First-principles data

At the r2SCAN meta-GGA level, the (001) surface of SiSn (Fmmm) (16.4 Å film, hydrogen-capped) shows a CBM depth below vacuum of 4.06 eV.

According to HSEsol, a (100)-oriented surface of lithium copper oxide Li5CuO4 (C2/m, monoclinic) (t_film = 6.7 Å) has a CBM depth below vacuum of 4.21 eV.

According to r2SCAN+D3(BJ), ZrSn2S3Se3 (P3m1, trigonal) has an a of 3.744 Å and a lattice constant c of 18.23 Å.

At the mBEEF level, a Pb substitutional on Al in a sheet of aluminum chloride AlCl3 (site fraction 1/8) shows a CBM depth below vacuum of 7.03 eV.

At the r2SCAN+rVV10 level, the barium zirconium iron oxide Ba3ZrFe2O9 (P-3m1, trigonal) shows a largest single-site spin moment (m_max) of 3.391 μ_B.

According to HSE06 hybrid DFT, the magnesium phosphide Mg5P8 (C2/m, monoclinic) has a computed maximum gap around the Fermi energy of 1.173 eV and a computed gap between the highest occupied and lowest unoccupied levels of 1.173 eV.

At the GW (G0W0@r2SCAN) level, the sodium lithium vanadium selenide NaLiV2Se4 (C2/m, monoclinic) shows a computed bandgap of 0.70 eV.

According to DFT-LDA, Sn2Ge8SeS5Te4 (Amm2, orthorhombic) (remark: doubtful: it includes the strain energy of another functional's geometry) has a ΔE_mix vs. I4mm SnGe4Se3Te2 and I4mm SnGe4S3Te2 of -0.305 meV/atom.

According to r2SCAN meta-GGA, an As substitutional on S (site 1 of 2) in barium copper tin sulfide BaCu2SnS4 (P3121, trigonal) (site fraction 1/12) has an a of 6.399 Å, a lattice constant c of 15.83 Å, an average nearest-neighbor distance at the 3-coordinate dopant site of 2.425 Å and a per-atom volume change ΔV/V0 of 1.075 %.

At the r2SCAN-L level, a neutral As vacancy (next to 1 B) in AlB6P5As2 (Cm) (42-atom cell) (remark: doubtful: the average over energy may be far from the value at the Fermi level itself, and can even change the other way) shows a mean density of states in a window of roughly ±0.4 eV centred on EF of 0.073 states/eV per atom.

According to r2SCAN+D3(BJ)-ATM, a (110)-oriented surface of Ag-Cu compound AgCu9 (P4/mmm, tetragonal) (t_film = 3.7 Å) has a work function of 4.63 eV.

According to r2SCAN meta-GGA, a Cd substitutional on Ag in rubidium lithium silver bromide RbLiAg2Br4 (I222, orthorhombic) (site fraction 1/8) has a total spin magnetic moment of the cell of 1 μ_B and a largest single-site spin moment (m_max) of 0.277 μ_B.

According to r2SCAN meta-GGA, Nb2V2CN3 (P3m1) has an enthalpy of formation of -1.04 eV atom⁻¹.

At the r2SCAN meta-GGA level, the zirconium tantalum molybdenum carbide Zr2Ta2MoC5 (C2/m, monoclinic) shows a mean density of states in a window of roughly ±0.4 eV centred on EF of 0.275 states/eV per atom.

According to MACE-MPA-0+D3(BJ) (machine-learned potential), Li4Sn2SO5 (Cm, monoclinic) has a compression modulus of 54 GPa.

According to DFT (PBEsol), a Ga substitutional on Al (next to 9 Al and 3 Cu) in Ag-Cu-Al compound Ag3Cu2Al3 (R3m, rhombohedral) (site fraction 1/12) has a substitution energy of 0.11 eV.